Computed values

r2SCAN meta-GGA gives cubic BAs in F-43m (-1% uniaxial strain along [001]) a ρ$_{calc}$ of 5.224 g cm⁻³, a mean NN distance of 2.068 angstrom, a shortest B–neighbor distance in the first coordination shell of 2.068 angstrom, a longest B bond length in the first coordination shell of 2.068 angstrom and an average strain perpendicular to the loading direction of 0.197 %. Experiment gives unstrained BAs (F-43m) a density of 5.22 g/cm³.